{"compound": "monoclinic HfO2", "space_group": "P21/c, #14", "system": "H_i–V_O complex, O site in a shell of 4 Hf, mean radius 2.20 Å, charge states 0 and -1 with net moments of 1 μB and 0 μB respectively, the 0 state being metastable", "method": "DD-r²SCAN", "remark": "one charge is never the lowest (negative U)", "charge-state transition level (0/−) referenced to the VBM [eV]": 5.35, "charge-state transition level (0/−) under the CBM [eV]": 1.23}
{"compound": "hydroxylated α-Al2O3(1-102) surface with 4.1 terminal and 4.1 bridging OH groups per nm²", "system": "band of the bend of OH bonded to Al and Hf (the higher in wavenumber of 2 such; one mode per cell) at the reacting site after the step O-H* + HfCl4 → O-HfCl3* + HCl, simulation cell of 1.2 nm²", "method": "r²SCAN+rVV10", "remark": "not checked against measurements; the product may have lower forms", "absolute IR intensity A per cell (E-field perpendicular to the surface) [km/mol]": 34}
{"compound": "Sr-substituted polar orthorhombic Hf0.5Zr0.5O2 with Sr on 6.25% of cation sites and 3.12% of the O sites vacant to compensate it", "system": "film orientation (111), +2% biaxial strain, single quasi-random Hf15Zr15Sr2O62 supercell, lowest unconstrained path located for switching 32 formula units", "method": "LDA", "remark": "not checked against measurements", "polarisation switching barrier [meV per formula unit]": 26.5}
{"compound": "Ir", "space_group": "Fm-3m", "system": "randomly placed Pt atoms on Ir sites, 25.0 per 100 lattice sites", "method": "PBEsol", "density of states at the Fermi level [states/(eV atom)]": 1.1}
{"compound": "amorphous indium-zinc oxide (1:2 In:Zn)", "system": "O atom (neighbours Zn at 1.96 Å (which has 4 O), Zn at 1.98 Å (4 O), Zn at 1.99 Å (4 O), In at 2.09 Å (5 O)), defect-free quenched configuration #4, spectral broadening 1 eV, measured ZnO peak used as the energy calibration standard", "method": "LAK with a full core hole on r²SCAN geometries", "remark": "such values missed their lab check; a learned potential made the glass", "leading-edge position of the O K-edge XAS at σ_abs = 0.25 Mb [eV]": 531.90, "centroid energy of the O K-edge absorption spectrum between 528 and 548 eV [eV]": 538.59, "O K-edge XAS peak position (1st of 3 peaks) [eV]": 535.0, "E_peak (O K-edge XAS, 2nd of 3 peaks) [eV]": 537.6, "position of the 3rd of 3 oxygen K-edge X-ray absorption peaks [eV]": 540.0}
{"compound": "wurtzite Zn0.67Mg0.33O with substitutional Na on 8.33% of cations, charge-compensated by O vacancies on 4.17% of the O sublattice", "system": "zero pressure, one Zn28Mg16Na4O46 SQS", "method": "LDA", "remark": "the same calculation in r2SCAN+rVV10 missed its lab check", "electronic dielectric constant in the basal plane": 3.92, "high-frequency relative permittivity ε∞ along c": 4.00}
{"compound": "bond scission of adsorbed SiBrCH3 that gives SiCH3* and Br* on molybdenum (110)", "method": "optB88-vdW//rev-vdW-DF2", "remark": "the same calculation in rev-vdW-DF2 missed its lab check; the saddle is mainly another motion than the bond's breaking", "activation barrier relative to the adsorbed reactant [eV]": 0.05}
{"compound": "bare Ni(111)", "system": "ordered monolayer of the amine C18H39N (R-NH2 → RNH2*, R = octadecyl), 3.85 molecules per nm², 1 per cell", "method": "BEEF-vdW on rev-vdW-DF2 geometries", "remark": "not checked against measurements; uncertain by about 0.2 μB", "adsorption-induced change in the spin magnetic moment of the ferromagnetic slab [μB per molecule]": -0.2}
{"compound": "Er-substituted polar orthorhombic HfO2 with Er on 6.25% of cation sites and 1.56% of the O sites vacant to compensate it", "system": "(111) film, -2% biaxial strain, Hf30Er2O63 SQS cell, homogeneous polarization switching with polar and spacer layers interchanged", "method": "r²SCAN+rVV10", "remark": "this method missed its lab check; real films switch at far lower fields", "intrinsic coercive field from max. dE/dP along the path, forward switching [MV/cm]": 12.2, "intrinsic coercive field for backward switching, from the steepest slope of the energy path [MV/cm]": 11.0}
{"compound": "c-Si", "system": "O_i–Al_Si complex, spin state with total moment 1 μB for defect charge 0 and 0 μB for defect charge -1", "method": "r2SCAN", "remark": "one charge is never the lowest (negative U); this method missed its lab check", "charge-state transition level (0/−) referenced to the VBM [eV]": 0.05, "charge-state transition level (0/−) under the CBM [eV]": 0.73}
{"compound": "reaction AlCl3* → AlCl2* + Cl* on Al-terminated θ-CuAl2(001) precovered with 2.2 acac per nm²", "system": "1.83 nm² cell, acac: acetylacetonate", "method": "harmonic transition-state theory on rev-vdW-DF2", "remark": "this method missed its lab check on clean surfaces' barriers; the surface itself rearranges; the layer rearranges into a lower form than its reference; the saddle has no imaginary mode on a rigid slab; counts from the reactant's rearranged layer; the top may be too high, as its layer is in a higher form than the reactant's; may be too fast, as any rise to the separated fragments isn't counted", "log10 of the rate constant of the forward reaction in s⁻¹ at 200 °C": 7.5, "log10 of the rate constant of the forward reaction in s⁻¹ at 300 °C": 8.3, "log10 of the rate constant of the forward reaction in s⁻¹ at 400 °C": 8.8}
{"compound": "α-cristobalite SiO2(101) surface with 4.9 single silanol groups per nm²", "system": "surface O atom (bonded to H and Si, and to Ga of the adsorbate; donating an H bond to O; level with the adsorbate-free surface's top heavy atom) beside intact adsorbed Ga(iPr)3, coverage 0.61 × 10¹⁴ cm⁻²", "method": "r²SCAN+rVV10", "d_O-H [Å]": 0.97, "d_O-Si [Å]": 1.64, "O–Ga bond length to the adsorbate [Å]": 2.19, "hydrogen-bond distance from the donated H to the O acceptor [Å]": 2.18}
{"compound": "reaction AlCpI2* → AlCpI* + I* on Al-terminated Ni2Al3(10-11)", "method": "harmonic transition-state theory on optB88-vdW//rev-vdW-DF2", "remark": "the same calculation in rev-vdW-DF2 missed its lab check on barriers; an adsorbate's ring lies on the surface, and has nearly left its metal", "log10 of the rate constant of the forward reaction in s⁻¹ at 200 °C": 12.1, "log10 of the rate constant of the forward reaction in s⁻¹ at 300 °C": 12.2, "log10 of the rate constant of the forward reaction in s⁻¹ at 400 °C": 12.3}
{"compound": "wurtzite AlN", "space_group": "P63mc", "system": "O on N's site next to Zr on Al's site, charge +1, spin 1/2, about Cs symmetry, nucleus: Al with 4 N at 1.88 to 1.90 Å, 3.28 Å from the atom with the most spin, mean of 2 alike", "method": "DD-PBE0 on HSE06 geometries", "quadrupole coupling constant CQ(²⁷Al) [MHz]": -1.35, "local spin population from Voronoi analysis [electrons]": 0.007}
{"compound": "aqueous cleavage of the Ge-Ge bond of Ge(OH)-Ge at a corner of a ten-atom cage cut from germanium and capped with H, as on a (111) face (a cluster model of germanium) by water", "system": "associative mechanism, in pure water, 3 extra water molecules treated explicitly", "method": "r²SCAN-D4/SMD//B3LYP-D4", "remark": "this method missed its lab check; the change with temperature is unreliable; ωB97M-V's barriers for Ge and SiGe are far above those from measured etch rates", "lg(k/s⁻¹) per bond from Eyring theory in pure H2O at 80 °C": -7.6, "lg(k/s⁻¹) per bond from Eyring theory in pure H2O at 160 °C": -5.5}
{"compound": "second intermediate in the aqueous cleavage of the Si-Si bond of SiH(OH)-SiH2 in the ring SiH(OH)(SiH2)5 (a cluster model of amorphous silicon) by F⁻", "system": "3 further explicit waters, etchant at 1 mol/L, associative path; at this point: with the bond broken and a new group on the center", "method": "ωB97M-V/SMD//B3LYP-D4", "partial charge on the central Si from IAO population analysis [e]": 1.28, "leaving-silicon IAO charge [e]": -0.29, "WBI(Si–F, new bond)": 0.60}
{"compound": "GeH4/fluorinated rutile-SnO2(110) (F_t 4.7 nm⁻², F_br 4.7 nm⁻²)", "system": "coverage 0.78 per nm², reacted: split into GeH2 (on F) and H2 (unbound), 2 Ge-H bonds opened and 1 H-H bond formed", "method": "RPBE-D3//r²SCAN+rVV10", "remark": "not checked against measurements; electrons probably enter the slab's conduction band, so it's sensitive to the cell and method; depends on the slab's thickness; other products may be lower", "E_ads for reactive adsorption from the gas phase (negative if exothermic) [eV]": -1.09}
{"compound": "Ge", "space_group": "Fd-3m, #227", "system": "ordered alloy with Se on 1 of 16 Ge sites, electrically neutral F-43m cell of Ge15Se, tensile test along [111], fully relaxed apart from the imposed strain", "method": "r2SCAN", "shortest Ge–Se bond length at peak stress among bonds present in the unstrained crystal [Å]": 2.55, "maximum Ge–Se bond length at peak stress (bonds as defined in the unstrained crystal) [Å]": 3.41, "shortest interatomic distance d(Ge–Ge) at the highest stress for pairs that were neighbours before straining [Å]": 2.42, "longest Ge–Ge bond length at peak stress (bonds as defined in the unstrained crystal) [Å]": 2.94}
{"compound": "SiO2 on Si(110)", "system": "Si atom (bonded to 2 O at 1.60 to 1.61 Å, 1 Cl at 2.03 Å and 1 Si at 2.32 Å; bonded to the added Cl; 1.3 Å into the amorphous SiO2 from the interface) at a Si dangling bond (backed by two O and one Si) with added Cl (charge 0; 1.8 Å into the amorphous SiO2 from the interface) in a stack", "method": "HSE06 ΔSCF", "remark": "atoms' shifts narrowly missed their lab check; one small model of the interface; the frozen core made Si's shifts 12% too large in test molecules; includes this model's interface dipole", "binding-energy shift of the Si 2p photoemission line from its mean position in the defect-free Si interior [eV]": 2.54}
{"compound": "amorphous indium-gallium oxide (1:1 In:Ga)", "system": "O atom (bonded to 2 In and 1 Ga; 2.78 Å from the defect) at an O vacancy holding two H (charge +2; as one H on metal and a hydroxyl; the missing O was bonded to 2 In and 1 Ga; nearest metals Ga at 1.8 Å, In at 2.3 Å, In at 2.9 Å, In at 3.7 Å and Ga at 3.7 Å)", "method": "r2SCAN", "remark": "not checked against measurements; a learned potential made the glass; without the cell's charged background, about 0.2 eV higher per unit of positive charge; with the core hole its sign may differ", "initial-state ΔBE(O 1s) vs. the O mean in the defect-free film [eV]": 0.00, "O 1s BE shift (initial state only, same atom, defective minus pristine) [eV]": 0.18}
{"compound": "amorphous-phase Ru48Al12O40", "system": "quenched from the melt", "method": "r²SCAN on PBEsol geometries", "remark": "its elements have begun to separate, so it may depend on the cell's size; a learned potential made the glass", "approximate Ru share of the PDOS at EF [%]": 93, "approximate Al share of the PDOS at EF [%]": 0.0, "approximate O share of the PDOS at EF [%]": 8}
{"compound": "the reaction Co(tmeda)Cl2* → Co(tmeda)Cl* + Cl* on Co/Si-terminated CoSi(100) precovered with 14.1 Si per nm²", "system": "1.56 nm² cell, tmeda: tetramethylethylenediamine", "method": "RPBE//rev-vdW-DF2", "remark": "the surface itself rearranges; the clean surface was searched harder than the layer; it binds differently on the clean surface; the top lies below the separated reactants or products", "ΔΔE_TS (covered − clean, each vs. gas phase) [eV]": 0.87}
{"compound": "amorphous Ga-Zn oxide (Ga:Zn = 1:2)", "system": "O atom (bonded to 1 Ga and 3 Zn; 3.86 Å from the defect) at interstitial H (charge +1; as a hydroxyl; nearest metals Zn at 2.5 Å, Ga at 2.5 Å, Zn at 2.6 Å, Zn at 2.9 Å and Zn at 3.1 Å)", "method": "LAK on r²SCAN geometries", "remark": "such values missed their lab check; a learned potential made the glass", "¹⁷O NMR quadrupolar coupling parameter C_Q [MHz]": -2.66}
{"compound": "V_O near the a-HfO2/a-SiO2 interface, model 2", "system": "2.6 Å into the amorphous HfO2 from interface 1, total charge 0, reaction: the O vacancy + H2 → 2 H on its cations", "method": "r²SCAN+rVV10", "remark": "one path at one site in one model; not checked against measurements", "forward activation energy [eV]": 0.63}